Calculated properties

1. As-substituted β-Ga$_2$O$_3$ (C2/m, As on Ga sites, As/(As+Ga) = 8.33 at.%, 3.2×10²¹ cm⁻³), periodic array of neutral dopants, site beside 6 O, at the undoped r2SCAN lattice, site symmetry m, no spin-orbit coupling: HSE06 on r2SCAN geometries (remark: not checked against measurements) calculated intrinsic band gap of the host material 4.151 eV, calculated gap between occupied and unoccupied bands of the doped supercell at the sampled k-points 2.665 eV
2. Ge_Zn-doped MgZnO$_2$ (Pmc21) at 12.5% site fraction, 2.6×10²¹ Ge/cm³, ordered alloy, periodic array of neutral dopants, at the undoped r2SCAN lattice, site symmetry m, no spin-orbit coupling: HSE06 on r2SCAN geometries (remark: not checked against measurements) calculated intrinsic band gap of the host material 3.845 eV